Computed values

1. MnTaTe4 (space group P2/m): r²SCAN + spin-orbit coupling magnetocrystalline anisotropy constant 0.54 MJ/m³, E_MAE 0.56 meV per magnetic atom, magnetocrystalline anisotropy field μ₀H_A 4.8 T, magnetic hardness parameter κ 2.93, upper bound on (BH)_max 16 kJ/m³
2. FeNiIr2 (space group C2/m): r²SCAN + spin-orbit coupling magnetocrystalline anisotropy constant 4.95 MJ/m³, E_MAE 0.80 meV per magnetic atom
3. HfFeZn2 (space group Cmcm): r²SCAN + spin-orbit coupling magnetocrystalline anisotropy constant 1.74 MJ/m³, E_MAE 0.67 meV per magnetic atom, magnetocrystalline anisotropy field μ₀H_A 12 T, magnetic hardness parameter κ 3.98, upper bound on (BH)_max 28 kJ/m³
4. Ti6Fe5Pt (space group Cmmm): r²SCAN + spin-orbit coupling magnetocrystalline anisotropy constant 0.055 MJ/m³, E_MAE 0.011 meV per magnetic atom